Calculated properties

compound  system  theory  remark  result
a-InGaZnO (In:Ga:Zn = 1:3:6)  O atom (bonded to 1 In, 2 Ga and 1 Zn at 1.86 to 2.46 Å), defect-free, quenched sample 4  r2SCAN with semicore states  such values missed their lab check; a learned potential made the glass  oxygen-17 quadrupolar coupling C_Q 2.61 MHz
Nb_2 cluster on monolayer WSe₂  lowest form found, unreacted with the surface  rev-vdW-DF2  the same calculation in r2SCAN+rVV10 missed its lab check; the program warned about an electronic state  binding energy per atom relative to free atoms (positive = bound) 3.37 eV
the reaction SiBr* → Br* + Si* on Si-terminated C54-TiSi2(111)  -  harmonic transition-state theory on rev-vdW-DF2  this method missed its lab check on barriers; the surface itself rearranges  log10 of the site-normalized backward rate constant in s⁻¹ at unit coverages, 300 °C 9.9
InGaZnO₄ (amorphous, low density, 5.53 g/cm³)  In atom (bonded to 6 O; 2.81 Å from the defect) at an O vacancy holding two H (charge +2; as one H on metal and a hydroxyl; the missing O was bonded to 2 In and 2 Zn; nearest metals In at 1.9 Å, In at 2.1 Å, Zn at 2.4 Å, Zn at 3.1 Å and Ga at 3.6 Å)  HSE06 on r2SCAN geometries  such values missed their lab check, which had only other elements; a learned potential made the glass  ¹¹⁵In quadrupolar coupling constant C_Q 223 MHz